| Crystal | Space group | System | Theory | Remark | Result | experiment |
|---|---|---|---|---|---|---|
| Pt2InF8 | C2/m | +2% biaxial strain in the (010) plane | hybrid DFT (HSE06) | - | computed E_gap 0.00 eV | - |
| trigonal ordered In0.75Al0.25As0.5Sb0.5 | P3m1 | uniaxial strain ε = -1% along [0001] | PET-OMAD-S (machine-learned potential) | - | volume per atom 29.7 A^3/atom | - |
| monoclinic Lu4Te3SeS3 | C2 | - | vdW-DF-cx | - | volume per atom 26.1 A^3/atom | - |
| tetragonal Ti4MoCo3 | P4/mmm | - | r2SCAN+rVV10 | doubtful: a missing or small moment may come from starting with too little spin, or none | E_form -0.24 eV atom⁻¹ | - |
| trigonal RbLiCdO2 | P3m1 | - | hybrid DFT (HSE06) | - | computed E_gap 2.51 eV | - |
| InGaAl2N3As | Pm | - | hybrid DFT (HSE06) | - | computed E_gap 0.00 eV | - |
| trigonal HfV3Si2C2 | P3m1 | - | DFT (r2SCAN) | - | resistivity ρ at 300 K 45.2 μΩ·cm | - |
| α-MgCl2 | - | shear strain of +3.6% between the [1-100] and [11-20] directions | rVV10 | - | lowest optical phonon frequency at Γ (imaginary shown as negative) 148.6 cm-1 | - |
| tetragonal Y4AsS3 | I4/mmm | - | DFT (PBEsol) | - | lowest optical phonon frequency at Γ (imaginary shown as negative) 95.67 cm-1; e-ph resistivity at 300 K (I ∥ ab) 19.11 μΩ·cm; phonon-limited electrical resistivity ρc at 300 K 20.74 μΩ·cm; electron-phonon interaction constant lambda 0.437; electron mean free path λ (300 K) 6.651 nm | - |
| trigonal Ba3SrTa2O9 | P-3m1 | +1% (0001) biaxial strain | vdW-DF-cx | - | computed E_gap 3.27 eV | - |
| hexagonal Nb4Al3 | P6/mmm | - | hybrid DFT (HSE06) | - | volume per atom 16.6 A^3/atom | - |
| tetragonal ordered Cd0.25Zn0.75Se | P-4m2 | -1.5% (110) biaxial strain | hybrid DFT (HSE06) | - | volume per atom 24.2 A^3/atom | - |
| Ba2V3O9 | P21 | +2.25% uniaxial strain along [001], other dimensions held | DFT (PBEsol) | - | net magnetic moment μ 0.07 μB/atom | - |
| cubic Rh2CuAl | Fm-3m | - | hybrid DFT (HSE06) | - | E_form -0.68 eV atom⁻¹ | - |
| orthorhombic Ba2TaNO3 | Cmcm | - | SevenNet-0 (machine-learned potential) | - | volume per atom 16.8 A^3/atom | - |
| NaPtPS4 | I4/mcm | - | DD-RSH-CAM | - | computed E_gap 3.42 eV | - |
| tetragonal AcSeBr | P4/nmm | - | DFT (PBEsol) | - | computed E_gap 2.51 eV | - |
| rhombohedral Ba2Li3Ge | R-3m | with the lattice vectors of Ba2Mg3Ge | hybrid DFT (HSE06) | without LO-TO splitting | highest Γ-point phonon frequency 291 cm-1 | - |
| rhombohedral In4Al4NAs7 | R3m | at p = 1 GPa | DFT (r2SCAN) | without LO-TO splitting | highest Γ-point phonon frequency 712 cm-1 | - |
| CaCuPtSi2 | I-4m2 | - | HSEsol | - | volume per atom 16.5 A^3/atom | - |
| C | Fd-3m | -1% uniaxial strain along [110] | DFT (r2SCAN) | - | lowest optical phonon frequency at Γ (imaginary shown as negative) 1322 cm-1; lattice thermal conductivity at 300 K, averaged over x, y and z 2436 W/mK; average lattice thermal conductivity of the isotopically pure crystal at 300 K 3482 W/mK | unstrained C (diamond, Fd-3m): thermal conductivity = 2000 W/(m K) |
| Ti3Mo3RhCu | R3 | - | PET-MAD-S 1.6 (machine-learned potential) | - | lowest optical phonon frequency at Γ (imaginary shown as negative) 124.5 cm-1 | - |
| tetragonal rutile SnO2 | - | - | hybrid DFT (HSE06) | - | computed min. direct gap 2.902 eV | band gap = 3.6 eV (n-type) |
| wurtzite SiC | - | - | r2SCAN0 | - | computed E_gap 4.13 eV | band gap = 3.3 eV (2H, 298 K, indirect, approximate) |